Computed values

[DD-PBE0 + transition-state theory with r2SCAN prefactors] interstitial hydrogen in amorphous indium gallium zinc oxide (In:Ga:Zn = 2:1:3) (remark: a learned potential made the glass; the activation energy is too high, to judge by measurements): std. dev. over samples of the defect's diffusion activation energy, q = +1, 100–400 °C = 0.15 eV